AuRb₃KICl₂ (space group Pm) by DFT-PBEsol → volume 38.4 Å3/atom